{"compound": "the reaction CH3CH(CH3)NC(CH2)NCH(CH3)CH3* → CH3CH(CH3)NCCH2* + CH3CH(CH3)N* on Si-terminated CoSi2(111)", "method": "rev-vdW-DF2", "remark": "not checked against measurements", "reaction energy with each species adsorbed separately [eV]": -0.08}
{"compound": "clean Ge(001)-(2×1) under +1.5% biaxial strain", "system": "reaction BH3(g) → BH2* + H* (dissociative adsorption) at the two atoms of one dimer (bare Ge and bare Ge), A = 2.64 nm² per surface cell", "method": "HSE06-D3(BJ)//r²SCAN+rVV10", "remark": "not checked against measurements; other bonds change too", "E(product) − E(separated reactants) [eV]": -1.51}
{"compound": "W(110) with 3.5×10¹⁴ Cl/cm² on its terrace", "system": "etch step *WO2 + *Cl → WO2Cl(g) (the W is an adatom, and takes Cl from the terrace), surface area of 1.13 nm² per cell", "method": "r²SCAN+rVV10", "remark": "not checked against measurements; the open-shell product is less sure", "ΔE_rxn (to separated products) [eV]": 6.20, "reaction energy of the product desorption step [eV]": 5.72}
{"compound": "surface reaction CH3CO_ads → CH3C_ads + O_ads on single-crystal Rh(211)", "method": "rev-vdW-DF2", "remark": "not checked against measurements", "reaction energy with each species adsorbed separately [eV]": -0.20}
{"compound": "surface reaction CH3C(CH2)OH_ads → CH3C(CH)OH_ads + H_ads on NiSi(111), Ni/Si termination", "method": "optB88-vdW//rev-vdW-DF2", "remark": "not checked against measurements", "reaction energy with each species adsorbed separately [eV]": 0.01}
{"compound": "surface reaction Ti(NH)F3_ads → Ti(NH)F2_ads + F_ads on TiN(100), N/Ti termination", "method": "r²SCAN+rVV10//rev-vdW-DF2", "remark": "this method puts whole depositions too far uphill", "reaction energy with each species adsorbed separately [eV]": 1.00}
{"compound": "O atom transfer from adsorbed OSiO to the Si-terminated TaSi2(10-12) surface, leaving SiO*", "method": "r²SCAN+rVV10//rev-vdW-DF2", "remark": "not checked against measurements; the surface itself rearranges", "reaction energy with each species adsorbed separately [eV]": -0.29}
{"compound": "elementary step AlH(CH3)2F* + TiF3* → Ti(CH3)F3* + AlH(CH3)F* on the Al-terminated (110) surface of γ-TiAl", "method": "RPBE//rev-vdW-DF2", "remark": "this method puts whole depositions too far uphill; may include the slab's own magnetism", "reaction energy with each species adsorbed separately [eV]": -0.29}
{"compound": "the reaction CH3O* → CH3* + O* on Ru(10-11)", "method": "optB88-vdW//rev-vdW-DF2", "remark": "not checked against measurements", "reaction energy with each species adsorbed separately [eV]": -0.86}
{"compound": "bare C54-TiSi2(001) slab", "system": "reaction AcOH → OAc* + H* (by O-H scission, with further changes of bonds; AcOH = acetic acid), A = 1.57 nm² per cell", "method": "RPBE//r²SCAN+rVV10", "remark": "not checked against measurements; other bonds change too; the slab has a lower form", "E(adsorbed products) − E(separated reactants) [eV]": -1.39}
{"compound": "Cl atom transfer from adsorbed Si2Cl6 to the Si-terminated NiSi2(111) surface, leaving SiCl2SiCl3*", "method": "r²SCAN+rVV10//rev-vdW-DF2", "remark": "not checked against measurements", "reaction energy with each species adsorbed separately [eV]": -1.15}
{"compound": "amorphous SiO2 (OH/Si = 1/6, modeled as Si36O75H6)", "system": "reaction Si-O + NH3 → Si-NH2 + H-O of one molecule with one Si-O bond, for one 1.64 Å Si–O bond chosen for its low-energy transition state, attacked Si coordinated by 4 O, leaving O by 2 Si, Si–O–Si angle 120°", "method": "r²SCAN on r²SCAN+rVV10 geometries", "remark": "the same calculation in r2SCAN+rVV10 missed its lab check on reaction energies; the glass is a bond-switching model", "E(product) − E(empty glass) − E(free molecule) [eV]": 0.20}
{"compound": "surface reaction CH2CCH_ads → CH2CC_ads + H_ads on single-crystal Mo(111)", "method": "r²SCAN+rVV10//rev-vdW-DF2", "remark": "not checked against measurements", "reaction energy with each species adsorbed separately [eV]": -0.40}
{"compound": "amorphous Si3N4 surface with 4.3 F/nm² and 4.3 NH/nm²", "system": "etch step (*N)3SiF + COF2(g) → (*N)2SiF2 + *N(COF) (COF2 breaking the Si-N back bond), Si center, neighbors before reaction F (1.58 Å), N (1.73 Å), N (1.77 Å) and N (1.80 Å), scission of the 1.77 Å bond, 1.16 nm² cell", "method": "rev-vdW-DF2//r²SCAN+rVV10", "remark": "not checked against measurements; its edge-sharing tetrahedra may be unusually reactive; one patch of a glass that a learned potential made; one site of one small amorphous model; the surface is metastable, as it has a lower form", "energy change on forming the product from the separated reactants [eV]": -1.13}
{"compound": "Pt(111) with 5.6×10¹⁴ Cl/cm² on its terrace", "system": "etch step *PtCl2 + *Cl → PtCl3(g) (the Pt is an adatom, and takes Cl from the terrace), surface area of 1.07 nm² per cell", "method": "rev-vdW-DF2//r²SCAN+rVV10", "remark": "not checked against measurements; its electronic state is in doubt", "E_rxn to the adsorbed product state [eV]": -0.09, "reaction energy to the adsorbed product in its lowest form found [eV]": -0.26}
{"compound": "conversion of adsorbed ScCl3 and adsorbed AlCl2 into adsorbed AlCl3 and adsorbed ScCl2 on Al/Sc-terminated Al3Sc(111)", "method": "optB88-vdW//rev-vdW-DF2", "remark": "this method puts whole depositions too far uphill", "reaction energy with each species adsorbed separately [eV]": 0.90}